DFT results

formula; case; theory; remark; result
α-cristobalite SiO2(101) with a single-silanol density of 4.9 nm⁻²; "reaction Si-O-H* + AlMe3 → Si-O-AlMe2* + CH4 (next cycle's ligand exchange; following O-H* + SiCl4 → O-SiCl3* + HCl and then O-SiCl3* + H2O → O-SiCl2(OH)* + HCl and then O-SiCl2(OH)* + H2O → O-SiCl(OH)2* + HCl and then O-SiCl(OH)2* + H2O → O-Si(OH)3* + HCl; the grafted Si is bonded to one O of the surface), A_cell = 1.63 nm²"; r2SCAN+rVV10; -; "highest occupied level of the slab (after the step, with any gaseous product gone, relative to vacuum) -6.64 eV; lowest unoccupied level of the slab (after the step, with any gaseous product gone, relative to vacuum) -1.75 eV; change in the cell's outward dipole (after the step, with any gaseous product gone, from the surface before the step) -0.38 e Å"
H-terminated Si(110) (one H per surface Si atom); etch step Br2(g) → Br (held as an anion, near the surface but with no covalent bond to it) + Br (on a further Si and its neighbour Si), with the surface's Si-Si parted (the first reaction of Br2 near the Si-Si chain bond of (*Si)(*SiH)2SiBr), A_cell = 1.25 nm²; r2SCAN+rVV10; its k-points omit Γ, so the gap may be too wide; "highest occupied level of the slab (before the step, relative to vacuum) -5.47 eV; lowest unoccupied level of the slab (before the step, relative to vacuum) -3.39 eV"
H-terminated Ge(111) (one H per surface Ge atom); etch step (*Ge)GeH2Cl + HF(g) + H2O(g) → *GeH + GeH2ClF(g) + H2O(g) (HF breaking the last Ge-Ge back bond, with H2O as the proton's relay), A_cell = 1.25 nm²; r2SCAN+rVV10; its k-points omit Γ, so the gap may be too wide; "highest occupied level of the slab (before the step, relative to vacuum) -4.93 eV; lowest unoccupied level of the slab (before the step, relative to vacuum) -3.44 eV; highest occupied level of the slab (after the step, with any gaseous product gone, relative to vacuum) -4.69 eV; lowest unoccupied level of the slab (after the step, with any gaseous product gone, relative to vacuum) -3.20 eV"